Computed values

Task: estimate the G0W0@ωB97X-D3(BJ)//ωB97X-D3(BJ) result for gaseous Ni(acac)2 (name: bis(acetylacetonato)nickel) (remark: not checked against measurements; a ground state's spin is unsure; spin-contaminated).
Answer: ionisation energy of occupied level 31, counted from the highest, degenerate levels grouped 22.5 eV, ionisation energy of occupied level 32, counted from the highest, degenerate levels grouped 23.8 eV, ionisation energy of occupied level 33, counted from the highest, degenerate levels grouped 24.5 eV and ionisation energy of occupied level 34, counted from the highest, degenerate levels grouped 31.3 eV